{"compound": "alpha-GaN", "system": "Fe(Ga)–Li(Ga) pair, charge +1, spin 3, about Cs symmetry, nucleus: Fe with 4 N at 1.84 to 1.95 Å, part of the defect and with the most spin", "method": "HSE06", "remark": "transition-metal guests' couplings missed their lab check; may be spin-contaminated; the orbital term is left out, and may be large", "principal ⁵⁷Fe hyperfine value (smallest in size) [MHz]": -8.40, "principal ⁵⁷Fe hyperfine value (middle in size) [MHz]": -9.24, "principal ⁵⁷Fe hyperfine value (largest in size) [MHz]": -12.5, "core-polarization part of the isotropic ⁵⁷Fe hyperfine coupling [MHz]": -20.8}